Simulation summary

Task: estimate the r2SCAN+rVV10 result for TiO2 in the rutile structure with La on 2 of the Ti sites and 1 O site left vacant in 16 formula units (relaxed to zero stress, lowest-energy configuration sampled, SG P1) (remark: not checked against measurements; the rutile cell is partly reconstructed; the rutile cell can't hold a distortion that may lower it; another form of the cell is lower in this method).
Answer: largest displacement of La from its ideal site 0.28 Å and largest displacement of O from its ideal site 0.56 Å